DFT results

| crystal | system | functional | remark | result |
|---|---|---|---|---|
| fluorine-passivated Si(100)-2×1 surface with a single F on every dimer atom | surface Si atom (bonded to F and 2 Si, and to O of the adsorbate; 1.4 Å below the adsorbate-free surface's top heavy atom; one of 2 alike) beside reacted N2O (split into N2 (with no bond to the surface) and O (on Si)), coverage 0.85 per nm² | HSE06 ΔSCF on r²SCAN+rVV10 geometries | other products may be lower | EB(Si 2p3/2) (adsorbate-free surface E_vac = 0, calibrated to one experimental line) 107.65 eV; Si 2p3/2 relative binding energy (substrate line set to zero) 1.93 eV |
| β-Si3N4(0001) surface without terminating groups | etch step HCl(g) → Cl (on 1 Si) + H (on 1 N) (HCl splitting its H-Cl bond, starting over Si and N), 1.50 nm² cell | RPBE//r²SCAN+rVV10 | not checked against measurements; the surface is metastable, as it has a lower form | initial-state adsorption energy Ead (negative for binding) -0.19 eV; E_rxn (product minus isolated reactants) -2.89 eV |